DFT (r2SCAN) predicts that cubic Al3Co4Fe (space group Im-3m, cubic) has a formation energy per atom of -0.43 eV per atom.